At the DFT-PBEsol level, trigonal Rb₄AlIn₃Bi₄H₄ (space group P3m1) shows a formation energy referenced to the P3m1 phases of RbInBiH and RbAlBiH of 1.023 meV per atom. At the WC level, the (100) surface of ScAu3 (space group Pmmn) (7.2 Å film) shows a surface energy γ of 1.45 J/m². At the DFT-r2SCAN level, trigonal Au₃CuIn₂Sn₆ (space group P3̄m1) shows a V/N of 24.3 Å3/atom. According to DFT-r2SCAN, orthorhombic SrScAgSe₃ (space group Cmcm) has a directionally averaged hole effective mass (harmonic mean) of 0.434 m_0 and a median optical transition energy E_med of 4.668 eV. According to DFT-HSE06, a (0 0 1)-oriented tetragonal YbNi₄As₂ surface (space group P4₂/mnm) (5.5-Å-thick slab) has a density of states within about 0.2 eV of the Fermi energy of 0.652 states/eV per atom. At the DFT-HSE06 level, tetragonal In₂VFCl₄ (space group P4/mmm) (remark: doubtful: the run may have ended in a false, metastable or unconverged electronic or spin state) shows a computed Eg of 0.00 eV. According to DFT-PBEsol, a (1 0 0)-oriented triclinic Ag₇Al₃ surface (space group P1̄) (7.8-Å-thick slab) has an average distance from each atom to its closest neighbor of 2.646 Å, a slab thickness between the outermost nuclei of 6.668 Å and a closest atom–atom distance of 2.611 Å. According to r²SCAN+rVV10, tetragonal La₂Hf₂O₅Se₂ (space group I4/mmm) has a computed Eg of 2.21 eV. According to DFT-HSE06, Sc5AsTe5 (space group C2/m) (remark: doubtful: it includes the strain energy of another functional's geometry) has an E_f of -1.44 eV per atom. According to optB88-vdW, a (0 1 0)-oriented orthorhombic Y₃Pt₂PdIn₂Sn surface (space group Amm2) (6.6-Å-thick slab) (remark: doubtful: it includes the strain energy of another functional's geometry) has a surface energy γ of 1.60 J/m². According to DFT-PBEsol, a (1 0 0)-oriented tetragonal Na₂CrO₄ surface (space group I4̄2m) (13.8-Å-thick slab) has a surface energy γ of 0.28 J/m². At the DFT-r2SCAN level, monoclinic In₂Al₃P₄Sb (space group Cm) shows a computed Eg of 1.45 eV. At the rVV10 level, orthorhombic HRhS₂ (space group Pmn2₁) shows an E_f of -0.42 eV per atom. At the r²SCAN+D3(BJ) level, a phosphorus-for-sulfur substitution (site 3 of 3) in monoclinic Ti₂Pt₂S₃Se₅ (space group Pm) (1/6 substitution) shows a lattice constant a of 6.204 Å, a lattice constant b of 3.582 Å, a lattice constant c of 11.02 Å, a doped-site bond distance d_avg, averaged over the 3 nearest neighbours of 2.363 Å and a volumetric strain based on volume per atom of -2.083 %. At the DFT (LDA) level, a titanium-for-vanadium substitution in scheelite-type ScVO₄ (1/8 substitution) (remark: doubtful: it includes the strain energy of another functional's geometry) shows a ΔE_sub of 0.28 eV. At the DFT-HSE06 level, a (001)-oriented slab of ScSe₂ (≈10-Å-thick layer) shows an EA of 3.94 eV.